First-principles data

InGaZnO$_{4}$ in a low-density amorphous state at 5.53 g/cm³, Ga atom (bonded to 4 O; 2.64 Å from the defect) at interstitial H (charge -1; as H on metal; nearest metals Ga at 1.6 Å, In at 2.5 Å, In at 2.5 Å, Zn at 2.6 Å and Ga at 2.6 Å) by LAK on r2SCAN geometries (remark: such values missed their lab check; a learned potential made the glass; usually not the lowest form at this charge) => ⁷¹Ga quadrupolar coupling constant C_Q 19.3 MHz